Crystal & Space group & Case & Theory & Remark & Result \\
\hline
MgZrRh & Pnma & (001) surface, 8.2 Å film & PBEsol & - & near-Fermi-level density of states (DOS, window half-width ≈ 0.2 eV) 0.781 states/eV per atom \\
HgZn3STe3 & Amm2 & neutral Zn-on-Hg antisite, 32-atom cell, from the pure elements & LDA & - & ΔE_f -0.40 eV \\
monoclinic Hf4Se5Te3 & Pm, #6 & two-dimensional (2D) nanosheet, layer count 2 & rVV10 & - & calculated band gap E_g 0.00 eV \\
tetragonal Ru6Mn2Nb3Ta & I4mm, #107 & - & MACE-MPA-0 (machine-learned potential) & - & G_VRH 67.57 GPa; E_Hill 183.3 GPa; maximum zone-centre phonon frequency ω_max of the modelled cell 246.5 1/cm; energy relative to the composition-weighted average of Ta2MnRu3 and Nb2MnRu3 in their P4/mmm forms -0.573 meV per atom; Poisson's ratio ν_H in the Hill approximation 0.356; isotropic aggregate V_P 5.352 km s⁻¹ \\
trigonal In3NiPt2La3 & P31m, #157 & V_In^×, 27-site supercell, all Δμ = 0 relative to the elemental phases & SOGGA & doubtful: it includes the strain energy of another functional's geometry & ΔE_f 2.18 eV \\
InGa3P3As & R3m & (11-20) surface, 4.0 Å film & HISS & - & electron affinity 3.48 eV \\
Ru4Al3B2 & P4/mmm & neutral Al vacancy (next to 8 Ru), 36-atom cell & HSE06 & - & near-Fermi-level density of states (DOS, window half-width ≈ 0.4 eV) 0.263 states/eV per atom \\
monoclinic InPd2 & C2/m, #12 & V_Pd^× (next to 5 In and 7 Pd), supercell size: 36 atoms & r2SCAN & - & near-Fermi-level density of states (DOS, window half-width ≈ 0.4 eV) 0.318 states/eV per atom \\
tetragonal Ti2HfGe2 & P4/mbm, #127 & - & HSE06 & - & near-Fermi-level density of states (DOS, window half-width ≈ 0.4 eV) 0.537 states/eV per atom \\
monoclinic Mn2PbBr6 & C2/m, #12 & two-dimensional (2D) nanosheet, layer count 2 & rVV10 & - & electron affinity 4.54 eV \\
monoclinic NbFeSr2O6 & P2_1/c, #14 & - & PBEsol & not the ground state; without LO-TO splitting & highest Γ-point phonon frequency 776 1/cm \\
orthorhombic Al6Rh5Ru & Immm, #71 & - & PET-OMat-S (machine-learned potential) & without LO-TO splitting & highest Γ-point phonon frequency 356 1/cm \\